Calculated properties

1. monoclinic Mg2HgTe3 (Cc, No. 9), point defect Ni_{Mg}, site 4a at 0 0.08 0, in the growth that favours it most: r2SCAN+rVV10 with HSE06 band edges formation energy with Fermi level in mid gap 0.82 eV